Calculated properties

Task: estimate the r²SCAN+rVV10 result for Mn substituting for Si in Co2ZrSi2 (I4/mmm) (1 in 10).
Answer: electronic DOS in a window of about ±0.4 eV centered on the Fermi energy 0.535 states/eV per atom, spin polarisation of the electronic states near the Fermi level 5.92 %, total spin magnetic moment of the cell 3.858 Bohr magnetons and largest on-site spin moment 2.952 Bohr magnetons

Q: What does HISS give for Nb substituting for Hf in HfRh3Ge2 (P63/mmc) (1 in 6)?
A: The electronic DOS in a window of about ±0.4 eV centered on the Fermi energy is 0.195 states/eV per atom.

Q: What does r²SCAN+D3(BJ) give for a neutral vacancy on the Cl sublattice (site 1 of 2) in RuCl2Br (Cc) (32-atom host supercell)?
A: The electronic DOS in a window of about ±0.4 eV centered on the Fermi energy is 0.629 states/eV per atom.

Q: What does DFT-PBEsol give for substitutional F on the C site in 211 MAX phase Nb2AlC (site fraction 1/8)?
A: The electronic DOS in a window of about ±0.4 eV centered on the Fermi energy is 0.365 states/eV per atom.

Task: estimate the DFT (r2SCAN) result for WPd4 intermetallic (I4/m).
Answer: electronic DOS in a window of about ±0.4 eV centered on the Fermi energy 0.654 states/eV per atom

Q: What does DFT-PBEsol give for Mg5Ga2 (pentamagnesium digallide) (C2/c)?
A: The electronic DOS in a window of about ±0.4 eV centered on the Fermi energy is 0.335 states/eV per atom.

Q: What does hybrid DFT (HSE06) give for substitutional O on the C site in niobium zinc aluminum carbide Nb4ZnAlC2 (P-6m2) (site fraction 1/8)?
A: The electronic DOS in a window of about ±0.4 eV centered on the Fermi energy is 0.378 states/eV per atom.

Q: What does r²SCAN+D3(BJ) give for a neutral vacancy on the Mg sublattice in magnesium yttrium nitride MgY2N (P63/mmc) (32-atom host supercell)?
A: The electronic DOS in a window of about ±0.4 eV centered on the Fermi energy is 0.811 states/eV per atom.

Q: What does r²SCAN+rVV10 give for IrNi6Cu intermetallic (P4/mmm)?
A: The electronic DOS in a window of about ±0.4 eV centered on the Fermi energy is 1.018 states/eV per atom, the spin polarisation of the electronic states near the Fermi level is -49.91 % and the largest on-site spin moment is 0.867 Bohr magnetons.

Q: What does HSEsol give for substitutional Pb on the In site (4-fold site) in Ni3In7 intermetallic (Im-3m) (site fraction 1/28)?
A: The electronic DOS in a window of about ±0.4 eV centered on the Fermi energy is 0.193 states/eV per atom.

Task: estimate the DFT (r2SCAN) result for substitutional Ge on the Mn site in AlB2-type manganese diboride (site fraction 1/8) (remark: not the ground state).
Answer: electronic DOS in a window of about ±0.4 eV centered on the Fermi energy 0.356 states/eV per atom, spin polarisation of the electronic states near the Fermi level 47.97 % and largest on-site spin moment 3.534 Bohr magnetons

Task: estimate the HSE03 result for a neutral Ca interstitial in Ca2IrO4 (Cmmm) (28-atom cell).
Answer: electronic DOS in a window of about ±0.4 eV centered on the Fermi energy 0.324 states/eV per atom

Task: estimate the DFT (r2SCAN) result for a neutral C vacancy in Ti3GaC (Cmmm) (30-atom cell).
Answer: electronic DOS in a window of about ±0.4 eV centered on the Fermi energy 0.748 states/eV per atom

Q: What does OFR2 give for the lanthanum aluminum oxide La6Al2O (Fm-3m)?
A: The electronic DOS in a window of about ±0.4 eV centered on the Fermi energy is 1.081 states/eV per atom.

Q: What does DFT-PBEsol give for Sc8B15C (P-6m2)?
A: The electronic DOS in a window of about ±0.4 eV centered on the Fermi energy is 0.290 states/eV per atom.

Q: What does r²SCAN+rVV10 give for Ti3NbZn8 intermetallic (P3m1)?
A: The electronic DOS in a window of about ±0.4 eV centered on the Fermi energy is 0.527 states/eV per atom, the spin polarisation of the electronic states near the Fermi level is -22.19 % and the largest on-site spin moment is 1.244 Bohr magnetons.

Task: estimate the DFT (r2SCAN) result for MgNiP (P63/mmc).
Answer: electronic DOS in a window of about ±0.4 eV centered on the Fermi energy 0.460 states/eV per atom

Q: What does hybrid DFT (HSE06) give for substitutional Mn on the W site (14-fold site) in TaW7 intermetallic (Pm-3) (3.57% Mn substitution)?
A: The electronic DOS in a window of about ±0.4 eV centered on the Fermi energy is 0.422 states/eV per atom.

Task: estimate the r²SCAN+SOC result for a neutral S self-interstitial in niobium indium sulfide Nb6InS8 (P3) (30-atom host supercell) (remark: doubtful: the average over energy may be far from the value at the Fermi level itself, and can even change the other way).
Answer: electronic DOS in a window of about ±0.4 eV centered on the Fermi energy 0.222 states/eV per atom

Q: What does rVV10 give for a neutral vacancy on the Mo sublattice in titanium molybdenum boride TiMoB4 (P6/mmm) (24-atom host supercell)?
A: The electronic DOS in a window of about ±0.4 eV centered on the Fermi energy is 0.290 states/eV per atom.

Task: estimate the rev-vdW-DF2 result for substitutional Cl on the Se site (site 3 of 4) in tantalum molybdenum selenide TaMo3Se8 (Pmm2) (site fraction 1/16).
Answer: electronic DOS in a window of about ±0.4 eV centered on the Fermi energy 0.391 states/eV per atom

Task: estimate the hybrid DFT (HSE06) result for CoAu3Cu2Sn6 intermetallic (C2/m).
Answer: electronic DOS in a window of about ±0.4 eV centered on the Fermi energy 0.305 states/eV per atom

Q: What does hybrid DFT (HSE06) give for substitutional S on the O site in calcium manganese vanadium oxide CaMn3V4O12 (Im-3) (site fraction 1/24)?
A: The electronic DOS in a window of about ±0.4 eV centered on the Fermi energy is 0.066 states/eV per atom, the spin polarisation of the electronic states near the Fermi level is 100 %, the total spin magnetic moment of the cell is 38 Bohr magnetons and the largest on-site spin moment is 3.942 Bohr magnetons.

Task: estimate the r²SCAN+D3(BJ) result for substitutional P on the S site (next to 2 Mo and 1 W) in tungsten titanium molybdenum sulfide W2TiMoS8 (Pmm2) (site fraction 1/32).
Answer: electronic DOS in a window of about ±0.4 eV centered on the Fermi energy 0.312 states/eV per atom

Task: estimate the hybrid DFT (HSE06) result for Re substituting for Fe in DyFe4Cu3O12 (Im-3) (1 in 8) (remark: doubtful: the cells may be in different spin or electronic states, so their differences needn't come from the stated change).
Answer: electronic DOS in a window of about ±0.4 eV centered on the Fermi energy 0.067 states/eV per atom

Q: What does DFT (r2SCAN) give for the vanadium tungsten oxide V6WO12 (R-3)?
A: The electronic DOS in a window of about ±0.4 eV centered on the Fermi energy is 0.296 states/eV per atom, the spin polarisation of the electronic states near the Fermi level is 99.84 % and the largest on-site spin moment is 1.603 Bohr magnetons.

Task: estimate the r²SCAN+rVV10 result for substitutional Al on the Nb site in A15 Nb3Te (site fraction 1/24).
Answer: electronic DOS in a window of about ±0.4 eV centered on the Fermi energy 0.516 states/eV per atom

Task: estimate the rev-vdW-DF2 result for the aluminum telluride Al3Te4 (C2/m).
Answer: electronic DOS in a window of about ±0.4 eV centered on the Fermi energy 0.216 states/eV per atom

Task: estimate the HISS result for Sn3GeSi10 (Cm) (remark: doubtful: the average over energy may be far from the value at the Fermi level itself, and can even change the other way).
Answer: electronic DOS in a window of about ±0.4 eV centered on the Fermi energy 0.034 states/eV per atom

Task: estimate the r²SCAN+D3(BJ)-ATM+SOC result for Ti3Ta2NbRu6 intermetallic (P-3m1).
Answer: electronic DOS in a window of about ±0.4 eV centered on the Fermi energy 1.024 states/eV per atom

Q: What does WC give for the hafnium zirconium vanadium antimonide Hf5ZrVSb2 (Amm2)?
A: The electronic DOS in a window of about ±0.4 eV centered on the Fermi energy is 0.779 states/eV per atom.

Task: estimate the r²SCAN+SOC result for the yttrium iridium boride Y3Ir7B2 (C2/m).
Answer: electronic DOS in a window of about ±0.4 eV centered on the Fermi energy 0.708 states/eV per atom